Simulation summary

surface reaction Mo(CO)₆(ads) → Mo(CO)₅(ads) + CO(ads) on Mo(110) at an initial CO coverage of 4.6 nm⁻², periodic surface cell of 1.75 square nanometres / r2SCAN+rVV10//rev-vdW-DF2 (remark: the same calculation in rev-vdW-DF2 missed its lab check on clean surfaces' barriers; the barrier may be too high, as the path starts above the reactants' lowest state) / E_a from the adsorbed reactant 0.42 eV / E_TS − E(gas-phase reactant) -4.36 eV / TS energy shift, covered minus clean surface, gas-referenced 0.79 eV
surface reaction CH₃C(CH₃)C(CH₃)CH₃_ads → CH₃C(CH₂)C(CH₃)CH₃_ads + H_ads on single-crystal Ru(101̄1) / RPBE//rev-vdW-DF2 (remark: the reactant is unbound in this method, so this means little) / E_a from the adsorbed reactant 0.48 eV
the reaction cyclo[C(CH)CHCHCHCH]* → cyclo[C(C)CHCHCHCH]* + H* on Rh(111) / rev-vdW-DF2 (remark: this method missed its lab check) / E_a from the adsorbed reactant 0.57 eV